First-principles data

formula  symmetry  case  method  remark  result
Mn1 Se4 Si1 Tl2  I-42m  Va_Si⁰ defect, 32-atom cell  PBEsol+DMFT  not the ground state  highest long-lived on-site d-electron moment in the paramagnetic (PM) phase 4.734 Bohr magnetons; highest instantaneous on-site magnetic moment of the d electrons 4.764 Bohr magnetons
Hf1 Mn4 Ti1  F-43m  Zr_Ti defect, 1 in 4  PBEsol+DMFT  -  highest long-lived on-site d-electron moment in the paramagnetic (PM) phase 0.916 Bohr magnetons; highest instantaneous on-site magnetic moment of the d electrons 2.240 Bohr magnetons
As1 Mg2 Ni3  R-3m  -  PBEsol+DMFT  -  highest long-lived on-site d-electron moment in the paramagnetic (PM) phase 0.055 Bohr magnetons; highest instantaneous on-site magnetic moment of the d electrons 0.935 Bohr magnetons
N1 Nb3 Si1  Cmcm  -  PBEsol+DMFT  -  highest long-lived on-site d-electron moment in the paramagnetic (PM) phase 0.071 Bohr magnetons; highest instantaneous on-site magnetic moment of the d electrons 1.693 Bohr magnetons; m*/m_band 1.094